Simulation summary

Ga3AlAs2Sb2 (Pmm2) | MACE-MPA-0 (machine-learned potential) | bulk modulus K: 53 GPa
rhombohedral ordered SnS0.25Se0.25Te0.5 (R-3m, #166) | r2SCAN+rVV10 | E_form: -0.4 eV per atom
trigonal ordered In0.5Al0.5P0.5As0.5 (P3m1, #156) | HSE06 | calculated bandgap energy: 2.1 eV
orthorhombic Bi2O2S (Pnnm, #58), +1% uniaxial strain along [001], other dimensions held | GGA-PBEsol (remark: doubtful: this method may have relaxed the cell to another structure than the given one; without LO-TO splitting) | top zone-centre optical mode: 513 1/cm